DFT results

Compound & Space group & Functional & Remark & Energy relative to the composition-weighted average of Ca2RhAgN and Ca2IrAgN in their P4/mmm forms [meV per atom] \\
\hline
Ca4IrRhAg2N2 & I4/mmm & rSCAN & doubtful: it includes the strain energy of another functional's geometry & -2.640 \\